First-principles data

[HSE06 on r²SCAN geometries] InGaZnO4 (amorphous), Zn atom (bonded to 5 O; 2.72 Å from the defect) at interstitial H (charge +1; as a hydroxyl; nearest metals Zn at 2.2 Å, Ga at 2.3 Å, In at 2.4 Å, In at 2.6 Å and Zn at 2.7 Å) (remark: such values missed their lab check; a learned potential made the glass): nuclear quadrupole coupling constant C_Q of ⁶⁷Zn = -3.9 MHz
[detailed balance with unit sticking on optB88-vdW//rev-vdW-DF2] PhEt adsorbed on Ru(10-15), PhEt: ethylbenzene (remark: the same calculation in rev-vdW-DF2 missed its lab check on binding energies): log10(k_d/s⁻¹) for desorption at 200 °C = -8.8, log10(k_d/s⁻¹) for desorption at 300 °C = -4.1, log10(k_d/s⁻¹) for desorption at 400 °C = -0.8
[RPBE//r²SCAN+rVV10] Si(100)-(2×1), with one OH and one H on each dimer, and every OH on the same side of the row, after replacing 0.8 OH per nm² by F, reaction OH(surface) + HF(g) → F(surface) + H2O(g), 1.18 nm² cell (remark: r2SCAN+rVV10 missed its lab check on metals): coverage-averaged reaction energy, 0 → this coverage = -0.39 eV
[r2SCAN] wurtzite zinc oxide (P6_3mc, no. 186), nitrogen–nitrogen complex (N_O–N_O), C1-symmetric defect with net charge +2 (remark: the structure may be metastable in r2SCAN; the structure changed as it relaxed): N-N bond distance at the defect site = 1.113 Å, total spin moment m_spin = 0 μB
[a collision-limit estimate on r²SCAN-D4//PBE0-D3(BJ)] the gas-phase reaction Cu(acac)(thf) → Cu(acac) + THF, acac: acetylacetonato, thf: tetrahydrofuran (remark: not checked against measurements): upper-bound log10 k(p→∞) at 200 °C, with k in s⁻¹ = 8.0, upper-bound log10 k(p→∞) at 300 °C, with k in s⁻¹ = 9.7, upper-bound log10 k(p→∞) at 400 °C, with k in s⁻¹ = 11.0
[ωB97M-V//ωB97X-D3(BJ)] gas-phase dissociation of the loosely bound CF3OH⁻ complex into CF3O⁻ and H, parent molecule: trifluoromethanol (remark: not checked against measurements): energy of dissociation at 0 K = 1.16 eV
[r2SCAN] TiN (Fm-3m), free-standing 1.21 nm diameter [110] nanowire, 36 atoms per repeat, as Ti18N18 (remark: not checked against measurements; magnetic here, unlike the bulk, perhaps spuriously): energy per atom relative to the bulk crystal at 0 K = 0.532 eV atom⁻¹, excess energy normalized by the nominal surface area at 0 K = 2.70 J m⁻²
[PBEsol ΔSCF on r²SCAN+rVV10 geometries] α-cristobalite SiO2 (101) with silanol number α_OH = 4.9 nm⁻² (single silanols), C atom (in C6H15HfN2; bonded to 3 H and C; 2.5 Å above the adsorbate-free surface's top heavy atom) of the adsorbed product of the step O-Hf(NEtMe)3* → O-Hf(NEtMe)(NMeCHMe)* + HNEtMe (earlier: Hf(NEtMe)4 binds at O-H and loses NEtMe as HNEtMe), 0.61 nm⁻² coverage (remark: its lab check passed, but had no case like this; the product may have lower forms): C 1s XPS binding energy referred to the vacuum level of the surface before adsorption and calibrated to a single measured peak = 289.34 eV
[harmonic transition-state theory on optB88-vdW//rev-vdW-DF2] Mo(CH2CHCH)(ads) → Mo(ads) + CH2CHCH(ads) on Mo(110) (remark: the same calculation in rev-vdW-DF2 missed its lab check on barriers): 200 °C forward rate constant, log10(k/s⁻¹) = 8.8, 300 °C forward rate constant, log10(k/s⁻¹) = 9.4, 400 °C forward rate constant, log10(k/s⁻¹) = 9.9, log10 of the reverse rate constant in s⁻¹ at 300 °C, per site at unit coverages = 7.0
[PBEsol + Boltzmann transport with a constant relaxation time] ScCoB4 (Pbam), r2SCAN structure, axes c < a < b (remark: the same calculation in r2SCAN missed its lab check on Hall coefficients for a constant mean free path; the mean Hall coefficient's sign depends on the scattering that is assumed): ordinary R_H (B ∥ a, B → 0, 295 K) = 1.92 ×10⁻¹⁰ m³/C, ordinary low-field Hall coefficient R_H for B ∥ b at 295 K (negative for electrons) = 5.53 ×10⁻¹⁰ m³/C, R_H (ordinary, B → 0, B ∥ c, T = 295 K, negative if electron-like) = -3.62 ×10⁻¹⁰ m³/C, ordinary R_H at 295 K (low-field limit, directional average, negative if electron-like) = 1.28 ×10⁻¹⁰ m³/C
[B3LYP-D4/C-PCM with no outer waters] [Au(C3H4N2)(OH)(H2O)2]²⁺ in aqueous solution, square planar, singlet, ligand bound by 1 ring N, protonated at ring N; ligand, in any protonation state: imidazole: harmonic wavenumber of the highest-frequency mode = 3740 cm^-1
[RPBE on r²SCAN geometries] TaSi2 (tantalum disilicide) (P6_222, no. 180), As on Si's site at the stacking fault on (0001), rigid-body shift (1/6)[2-1-10] (remark: not checked against measurements): E_seg at the site nearest the fault plane, negative for binding = -0.144 eV, ΔE_seg (most favorable site near the fault, negative = segregation favored) = -0.289 eV
[ωB97M-V/SMD//B3LYP-D4 with 12 explicit outer waters] C6H5N3 molecule in water, singlet, protonated at ring N; ligand, in any protonation state: benzotriazole: average total IAO charge on the outer-sphere water molecules = -0.08 e
[r²SCAN on r²SCAN+rVV10 geometries] a-SiCN:H with 39 at.% H (modeled as Si36N22C28H54), reaction Si-N + HF → Si-F + H-N of one molecule with one Si-N bond, lowest among the bonds of this kind examined (remark: the same calculation in r2SCAN+rVV10 missed its lab check on reaction energies; the glass is a bond-switching model): Δ_rE relative to the infinitely separated molecule and glass, negative if exoergic = -2.14 eV
[optB88-vdW//rev-vdW-DF2] MoCl5* on Si-terminated t-MoSi2(112) (remark: the same calculation in rev-vdW-DF2 missed its lab check on binding energies; some starts fell apart, so it may be short-lived): Gibbs adsorption energy within the harmonic approximation at 200 °C and 10 Pa = -1.98 eV, Gibbs adsorption energy within the harmonic approximation at 300 °C and 10 Pa = -1.69 eV, Gibbs adsorption energy within the harmonic approximation at 400 °C and 10 Pa = -1.41 eV
[PBEsol on HSE06 geometries] monoclinic zirconia, chlorine–vacancy complex (Cl_O–V_O), charge -2, spin 1/2, on the O site with 4 Zr at a mean 2.21 Å and the O site with 3 Zr at a mean 2.09 Å, about C1 symmetry, nucleus: Zr with 5 O at 2.13 to 2.45 Å and 1 Cl at 2.41 Å, 3.19 Å from the atom with the most spin (remark: hardly checked against measurements for such a metal; the orbital term is left out, and may be large; the isotropic part lacks core polarization): axial hyperfine parameter b of ⁹¹Zr (defined by A∥ = a + 2b) = 5.63 MHz